Computed values

BaSrHf2O6 [No. 121] / PBE0 / calculated electronic band gap 6.22 eV
B3 beryllium telluride / GW (G₀W₀@PBE) / calculated electronic band gap 2.70 eV [experimental value: band gap = 2.8 eV (indirect)]
SiS2, (110) film, about 14 Å thick, with Se for the outermost S / hybrid DFT (HSE06) / calculated electronic band gap 3.10 eV
SnSi2Ge3 [No. 44] / PBE0@PBE / calculated electronic band gap 1.47 eV
SnSiO4, slab cut parallel to the (010) plane, ~10 Å slab cut parallel to the {110} planes of the tetragonal parent structure / HSEsol / calculated electronic band gap 2.68 eV
AuSn3 [No. 123], (110) surface, 8.4 Å slab / DFT (PBEsol) / calculated electronic band gap 0.00 eV
In2GaAl3Sb5As [No. 8] / mBJ / calculated electronic band gap 0.90 eV
CdZn2S3 [I-4m2], (100) surface, 3.9 Å film / PBE+U / calculated electronic band gap 2.49 eV